Q: What does DFT-HSE06 give for La2SeSPo (Cm) (remark: doubtful: it includes the strain energy of another functional's geometry)?
A: The ΔE_mix vs. P-3m1 La2S2Po and P-3m1 La2Se2Po is 14.32 meV/atom.